Calculated properties

r²SCAN+rVV10 gives TlS (P63/mmc) a net magnetic moment μ of 0.0 μB/atom.
r²SCAN gives Tl2SnS3 (Pnma) a crystal density of 6.35 g/cm³, an energy relative to the most stable decomposition products of -7 meV/atom and a crystal binding energy relative to isolated atoms of 3.21 eV per atom. Experiment gives Tl2SnS3 (monoclinic, C2/m) a density of 6.27 g/cm³.
r²SCAN predicts that Ba4Nb2O9 (Cm) has a K_0 of 81 GPa.
r²SCAN+rVV10 gives Mg3ZnS3Br2 (R3m) (NM calculation) a crystal density of 3.49 g/cm³ and a crystal binding energy relative to isolated atoms of 3.60 eV per atom.
HSE06 predicts that KN3 (R-3m) has a calculated band-gap energy of 5.5 eV.
PBE gives ZrTi2O3 (P-62m) a crystal density of 5.82 g/cm³, an energy relative to the most stable decomposition products of 65 meV/atom, a crystal binding energy relative to isolated atoms of 6.90 eV per atom and a N(E_F) of 0.12 per eV per atom.
r²SCAN+rVV10 predicts that SnReCl8 (P2) has a crystal density of 3.83 g/cm³ and a crystal binding energy relative to isolated atoms of 3.24 eV per atom.
PBEsol predicts that PaAl3 (Pm-3m) has a logarithmically averaged phonon energy ħω_log of 21.1 meV and a λ × mean-squared phonon energy of 151 meV².